Calculated properties

We ran r²SCAN+rVV10 on the (110) face of Mg2HgS3 (Cmc2_1) and found that its surface energy is 0.54 J/m2. When YPu2 (P6/mmm) is calculated with r2SCAN, the volume is 29.3 Å³/atom. When LiCa7Mn8Te8O48 (P312) is calculated with r²SCAN+U, the volume is 12.3 Å³/atom. When K3Cu3P2 (R-3m) is calculated with r2SCAN, the energy of formation is -0.42 eV/atom. When PbBe4Hf4Te4 (C2/m) is calculated with r²SCAN+rVV10, the calculated band gap is 0.00 eV. We ran r2SCAN on TmRhGe (Pnma) and found that its density is 10.59 g/cm³, its energy above competing phases is -33 meV/atom and its states at Fermi level is 0.36 per eV per atom. We ran vdW-DF3-opt2 on AsP (Pnma) and found that its volume is 21.9 Å³/atom. When Ir2(SeO3)3 (P63/m) is calculated with r2SCAN, the density is 5.12 g/cm³, the energy above competing phases is 112 meV/atom and the cohesive energy is 4.06 eV/atom. When the (001) face of SrSmCuS3 (Pnma) is calculated with r2SCAN, the surface energy is 0.72 J/m2. We ran rev-vdW-DF2 on TlBi2Te4 (R-3m) and found that its net moment is 0.00 μB/atom. We ran r2SCAN on Cs2K2MgIn2As4 (Pccm) and found that its calculated least direct gap is 1.15 eV. We ran a search for surface states (r²SCAN+rVV10) on CuHg2AlTe4 (Pmn2_1) (remark: may differ on a face or cut of like energy; a narrow gap among heavy atoms, without spin-orbit coupling) and found that its calculated reach of empty surface states into the gap is 0.00 eV, its calculated reach of filled surface states into the gap is 0.00 eV and its calculated part of the gap that surface states fill is 0.00 eV. When Y2Cu2O2(OH)SeS (R-3m) is calculated with r²SCAN+D4, the states at Fermi level is 0.24 per eV per atom. We ran r2SCAN on the (20-21) face of LaNi2Al3 (P6/mmm) (NSP calculation) and found that its work function is 3.63 eV. When the (10-1) face of Cs6Pb5InBr18 (P-1) is calculated with r²SCAN+rVV10, the surface energy is 0.25 J/m2. We ran r2SCAN on Ca3TaSi2B3O14 (P321) and found that its bulk modulus is 146 GPa.